Computed values

ωB97X-D3(BJ) gives the transition state of the gas-phase oxidative addition Ir(acac) + CH3OH → IrH(CH3O)(acac) (singlet path; acac: acetylacetonate) an interatomic distance R(O-H) of the cleaving bond of 1.33 angstrom, a Mayer bond order (MBO) of the O–H bond being broken of 0.33, a length of the developing iridium–oxygen bond of 2.06 angstrom, a MBO(Ir···O) for the bond being formed of 0.55, a length of the developing iridium–hydrogen bond of 1.62 angstrom and a MBO(Ir···H) for the bond being formed of 0.69.